First-principles data

1. homogeneous gas reaction in which ZrH2Cl2 and AlH3 swap ligands to yield ZrH3Cl and AlH2Cl: ωB97X-D3(BJ) ΔS of reaction at 1 bar and 298 K 8.5 J/(mol K), zero-point energy difference (products minus reactants) 0.3 kJ mol⁻¹
2. a-In-Zn-O (cation ratio In:Zn = 1:2), O atom (of a hydroxyl; neighbours Zn at 1.97 Å (which has 4 O), Zn at 2.02 Å (4 O), Zn at 2.14 Å (4 O); H at 0.969 Å; 0.97 Å from the defect) at interstitial H (charge -1; as a hydroxyl; nearest metals Zn at 2.5 Å, Zn at 2.6 Å, Zn at 2.7 Å, Zn at 2.8 Å and Zn at 2.9 Å): r²SCAN (remark: such values missed their lab check; a learned potential made the glass; it may ionize in a larger cell; metals trap two of the electrons, and in HSE06 such forms are almost never as stable as charge +1; includes a lasting rearrangement of the glass) ¹⁷O quadrupole coupling constant (C_Q) -6.78 MHz, electric-field-gradient (EFG) asymmetry η 0.12
3. Rh_Nb in the outermost atomic layer of Nb(110): r²SCAN+rVV10 on rescaled rev-vdW-DF2 geometries (remark: the same calculation in rev-vdW-DF2 missed its lab check on pure metals) E_f(Rh_Nb) with respect to solid Rh and Nb -1.24 eV, impurity segregation energy, E(this site) − E(same site type 4.6 Å deep) 0.23 eV
4. isolated Ga adatom on a 1T-ZrS2 monolayer: r²SCAN+rVV10 (remark: this method missed its lab check on metal adatoms; may depend on the cell and k-mesh) adsorption energy referenced to the isolated gas-phase atom (negative if bound) -2.502 eV
5. gaseous SiF(NHMe), name: fluoro(methylamido)silicon: G0W0@ωB97X-D3(BJ)//ωB97X-D3(BJ) binding energy of occupied level 1 counted down from the HOMO, degenerate levels counted once 9.6 eV, binding energy of occupied level 2 counted down from the HOMO, degenerate levels counted once 10.3 eV, binding energy of occupied level 3 counted down from the HOMO, degenerate levels counted once 13.8 eV, binding energy of occupied level 4 counted down from the HOMO, degenerate levels counted once 14.9 eV, binding energy of occupied level 5 counted down from the HOMO, degenerate levels counted once 15.2 eV, binding energy of occupied level 6 counted down from the HOMO, degenerate levels counted once 15.5 eV
6. amorphous In-Ga oxide (In:Ga = 1:5), Ga atom (bonded to 4 O; 3.10 Å from the defect) at an O vacancy (charge +2; the missing O was bonded to 2 In and 2 Ga; nearest metals Ga at 1.7 Å, Ga at 2.2 Å, In at 2.5 Å, In at 2.9 Å and Ga at 3.1 Å): HSE06 on r²SCAN geometries (remark: such values missed their lab check; a learned potential made the glass; includes a lasting rearrangement of the glass; the sign means little, as η is near 1) ⁷¹Ga quadrupolar coupling constant C_Q -33.9 MHz
7. Y- and H-doped o-HfO2 (Pca2₁), Y on 3.12% of cation sites and H on 1.56% of anion sites, σ = 0, one Hf31YO63H SQS supercell, coherent polarization reversal with polar/spacer layer exchange: r²SCAN+rVV10 (remark: not checked against measurements; another path to the same state is lower) polarisation switching barrier 95.3 meV per formula unit
8. amorphous phase of In-Ga-Zn-O with 2:3:1 cation stoichiometry, Ga atom (bonded to 4 O at 1.83 to 1.88 Å) (the 2nd highest in coupling of 5 such), defect-free, melt-quenched sample 3: r²SCAN (remark: such values missed their lab check; a learned potential made the glass) ⁷¹Ga quadrupolar coupling constant C_Q 14.4 MHz, electric-field-gradient (EFG) asymmetry η 0.15
9. amorphous In-Ga-Zn oxide (In:Ga:Zn = 10:1:1), Zn atom (neighbours O at 2.01, 2.02, 2.03, 2.08 and 2.44 Å; nearest metal Zn at 2.79 Å), defect-free, quenched sample 6: r²SCAN (remark: not checked against measurements; a learned potential made the glass) initial-state Zn 1s core-level shift (CLS) from the mean Zn binding energy in the defect-free film -0.01 eV
10. polar orthorhombic Pca21 phase of HfO2 in which yttrium replaces 6.25% of the cations, filling consecutive cation planes normal to c one at a time, and 1.56% of the oxygen atoms are removed for charge balance, Hf30Y2O63 cell at zero stress, coherent polarization reversal via the tetragonal structure: r²SCAN (remark: the same calculation in r2SCAN+rVV10 missed its lab check; real films switch at far lower fields) intrinsic coercive field for forward switching, from the steepest slope of the energy path 15.0 MV/cm, Ec,int from the path's maximum slope, backward direction 13.5 MV/cm
11. 4H-SiC, B_{C}-As_{Si} associate, 4H polytype, charge +1, spin 1/2, on the quasi-cubic site of C and the quasi-cubic site of Si, about C1 symmetry, nucleus: Si with 4 C at 1.88 to 1.91 Å, 4.77 Å from the atom with the most spin: HSE06 (remark: probably depends on the cell's size; rough, as it's sensitive to the k-mesh; the isotropic part lacks core polarization) ²⁹Si A-tensor principal component of least magnitude 4.39 MHz, ²⁹Si A-tensor principal component of second-largest magnitude 14.8 MHz, largest-magnitude principal component of A(²⁹Si) 15.4 MHz
12. a-Ga-Zn-O (cation ratio Ga:Zn = 1:5), O atom (of a hydroxyl; neighbours Zn at 2.02 Å (which has 4 O), Zn at 2.11 Å (5 O), Zn at 2.12 Å (4 O); H at 0.968 Å; 0.97 Å from the defect) at interstitial H (charge +1; as a hydroxyl; nearest metals Zn at 2.3 Å, Zn at 2.4 Å, Zn at 2.5 Å, Zn at 2.7 Å and Zn at 2.7 Å), spectral broadening 1 eV, measured ZnO peak used as the energy calibration standard: LAK with a full core hole on r²SCAN geometries (remark: not checked against measurements; a learned potential made the glass; includes a lasting rearrangement of the glass) oxygen K-edge photoabsorption cross section at peak 1 of 2 1.45 Mb, cross section at the 2nd of 2 maxima in the O K-edge NEXAFS 0.66 Mb
13. transition state for diffusion of C into the Al-terminated γ-TiAl(110) surface, indices of the four-atom cell, 1.5 C atoms/nm², between its most stable site up to 2.15 Å deep and that 2.15 to 5 Å deep: rev-vdW-DF2 (remark: a whole plane shifted sideways, so it may depend on the slab's size) perpendicular height of carbon measured from the outermost atoms of the clean surface -4.70 Å, d_min(C–Al) 1.89 Å, d_min(C–Ti) 1.94 Å, QTAIM charge of C -2.45 e
14. a-In-Ga-O (cation ratio In:Ga = 3:1), In atom (bonded to 6 O; 3.66 Å from the defect) at interstitial H (charge +1; as a hydroxyl; nearest metals Ga at 2.5 Å, In at 2.6 Å, In at 2.9 Å, In at 3.0 Å and In at 3.1 Å): HSE06 on r²SCAN geometries (remark: such values missed their lab check, which had only other elements; a learned potential made the glass; the sign means little, as η is near 1) ¹¹⁵In NQCC (C_Q) -353 MHz
15. monoclinic HfO2, In_{Hf}-F_{O} associate, charge -1, spin 1/2, on the O site with 3 Hf at a mean 2.08 Å, about C1 symmetry, nucleus: O with 3 Hf at 2.11 to 2.20 Å and 1 In at 2.29 Å, 2.29 Å from the atom with the most spin: HSE06 (remark: this charge is never the stable one) PAW-sphere p spin population of the atom 0.013 electrons
16. ZrSi2 (#63), (101) cleavage, C49 structure, axes c < a < b, cut through an atomic plane whose atoms are split between the two faces, Si outermost on one face and Zr and Si on the other: PBEsol on rescaled r²SCAN geometries (remark: not checked against measurements; may depend on the slab's thickness) Griffith work of fracture after relaxation in a 1×1 in-plane cell (both fracture surfaces together) 3.68 J/m^2
17. α-cristobalite SiO2(101) with 4.9 Q³ silanols/nm², O atom (in CHMnO2; bonded to C and Mn) of the adsorbed product of the step O-Mn(EtCp)* + HCOOH → O-Mn(O2CH)* + EtCpH (earlier: Mn(EtCp)2 binds at O-H and loses EtCp as EtCpH), surface concentration Γ = 0.61 nm⁻²: HSE06 ΔSCF on r²SCAN+rVV10 geometries (remark: its lab check passed, but had no case like this; the product may have lower forms) O 1s BE (vs. E_vac of the adsorbate-free surface, one-point calibration to experiment) 538.01 eV, O 1s relative binding energy (substrate line set to zero) 0.06 eV
18. initially clean TiN(100) in which N is replaced by 3 F, 1.4 per square nanometre, recoil ejection of F from the surface, F atom 2.01 Å below the topmost atom, with 5 F-Ti bonds to the surface, recoil along the outward surface normal, 0.71 nm² cell, 0 K: r²SCAN+rVV10 on r²SCAN geometries (remark: not checked against measurements) single-point removal energy of neutral F with no geometry optimization 5.95 eV
19. zinc blende AlAs, H_{i}-O_{As} associate, charge +2, Cs symmetry, local vibrational mode: the 4th highest of 7: r²SCAN harmonic frequency shift on replacing the defect's hydrogen with deuterium -6.5 cm⁻¹, harmonic frequency ratio r = ω(H)/ω(D) for deuterium substitution of the defect's hydrogen 1.014, harmonic ¹⁶O → ¹⁸O isotope shift for the defect O atom -18.0 cm⁻¹
20. YAG (Y3Al5O12) (#230), Ca_{Al}, Wyckoff 16a site with 6 O neighbours, mean distance 1.92 Å, under the most favourable growth conditions, Δμ_Ca = -5.31 eV and Δμ_Al = -6.85 eV relative to the elemental phases: r²SCAN with HSE06 band edges (remark: not converged with the cell's size; not checked against measurements) E_f(q = +1, EF = E_VBM) 2.29 eV, E_f(q = -1, EF = E_VBM) 3.87 eV, formation energy with the Fermi level at midgap 0.74 eV
21. a single Bi adatom on Ni(100): transition-state theory on RPBE (remark: the same calculation in r2SCAN+rVV10 missed its lab check on barriers) hopping rate per path in the easiest direction at 25 °C 260 s⁻¹, hopping rate per path in the easiest direction at 100 °C 24000 s⁻¹, hopping rate per path in the easiest direction at 250 °C 4.2e+06 s⁻¹, hopping rate per path in the easiest direction at 400 °C 7.4e+07 s⁻¹
22. gas-phase dissociative ionization e⁻ + SnCl3(hfac) → SnCl2(hfac) + Cl⁺ + 2 e⁻, hfac: hexafluoroacetylacetonato: PBE0-D3(BJ)//ωB97X-D3(BJ) (remark: not checked against measurements) thermodynamic threshold energy at 0 K 16.31 eV
23. adsorbate-free Rh(111) surface, ordered monolayer of the phosphonic acid C6H7O3P (R-PO(OH)2 → RPO3* + H2, R = phenyl), coverage 4.02 molecules nm⁻², 2 per surface cell: rev-vdW-DF2 (remark: not checked against measurements) ΔE_rxn per molecule (vs uncoated surface + gas, negative if favourable) -1.19 eV, ΔE_rxn per unit area (vs uncoated surface + gas, negative if exothermic) -4.8 eV/nm², substrate workfunction (WF) before SAM deposition 5.45 eV
24. amorphous phase of In-Ga-Zn-O with 5:1:3 cation stoichiometry, O atom (bonded to 1 In, 1 Ga and 2 Zn; 3.06 Å from the defect) at an O vacancy holding one H (charge -1; as H on metal; the missing O was bonded to 2 In and 2 Zn; nearest metals In at 1.6 Å, In at 2.0 Å, Zn at 2.1 Å, Zn at 3.2 Å and Zn at 3.5 Å): HSE06 on r²SCAN geometries (remark: such values missed their lab check; a learned potential made the glass; metals trap two of the electrons, and in HSE06 such forms are almost never as stable as charge +1) ¹⁷O quadrupole coupling constant (C_Q) -3.47 MHz